First-principles data

| formula | space group | functional | mean distance from As to its 20 nearest neighbours [Å] |
|---|---|---|---|
| Y4BiAsO4 | Cmmm | r²SCAN | 3.671 |